PBE run on In6Ag3Cu2Co (P2/m) finished: ⟨d_NN⟩ (Ag site, 10-fold coordination) = 2.824 Å